formula & space group & system & theory & remark & result \\
\hline
B$_4$CoGa$_3$O$_{12}$ & P$\bar{1}$, triclinic & - & r2SCAN & - & B$_0$ 220 GPa \\
lanthanum zinc aluminum oxide (La$_3$ZnAlO$_7$) & P6$_3$, hexagonal & (11$\bar{2}$0) facet & r2SCAN & - & r2SCAN E$_{ads}$(CH$_4$, molecular) -0.26 eV \\
Mg$_2$Nb$_3$O$_{20}$Pb$_4$Sb & Cm, monoclinic & - & HSE06 & - & computed minimum vertical gap between the valence and conduction bands 1.36 eV; computed fundamental gap including spin–orbit effects 1.40 eV \\
K3Yb(OH)6 & C2/c & - & HSE06 & - & computed band gap 5.33 eV \\
Bi$_6$LaS$_{12}$Sb & P2$_1$/m, monoclinic & - & r²SCAN+rVV10 & - & elastic shear modulus 20 GPa; Young's modulus E 51 GPa \\
CoIrGe2 & P21/m & - & r2SCAN & - & elastic shear modulus 81 GPa; Young's modulus E 208 GPa \\
Ca$_3$Cd$_7$Cl$_{10}$H$_{10}$O$_{10}$ & P2$_1$/m, monoclinic & - & HSE06+D3 & - & enthalpy of formation -1.55 eV per atom \\
KHf2N3 & P63/mmc & - & r2SCAN & - & B$_0$ 143 GPa \\
Cd$_7$GdHg$_7$LiSe$_8$Te$_8$ & Pm, monoclinic & - & r²SCAN+rVV10 & the magnetic order is undecided & total magnetic moment per atom 0.22 μ_B/atom \\
LiNiVO4 & P4122 & - & r²SCAN+U & - & elastic shear modulus 73 GPa; Young's modulus E 185 GPa \\
NbPt7B & P4/mcc & - & r²SCAN+rVV10 & - & enthalpy of formation -0.26 eV per atom \\
Ba8Bi2O11 & P-1 & (001) surface & RPBE & - & adsorption energy of atomic hydrogen at the GGA-RPBE level 0.03 eV \\